According to RPBE, B on the Si site at the (103)[010] symmetric tilt grain boundary in C11b WSi2 (one solute atom per 1.00 nm²) (remark: not checked against measurements) has a segregation energy at the most stable site, relative to a substitutional site in bulk WSi2 (negative = favorable segregation) of -0.20 eV.